We ran GGA-PBEsol on Ge3C (P3m1) and found that its cell length a is 3.586 angstrom, its c-axis length is 6.130 angstrom, its D_calc is 5.594 g/cm3, its avg. NN distance r_NN is 2.127 angstrom and its minimum distance between any two atoms is 2.009 angstrom.

We ran GGA-PBE on the (11-20) surface of NiAs-type CrSb (P63/mmc) (4.0 Å film) and found that its density of electronic states g(E) within roughly 0.4 eV on either side of the Fermi level is 0.525 states/eV per atom, its spin polarization near the Fermi level is 62.70 % and its max. atomic spin moment m_s is 3.213 μ_B.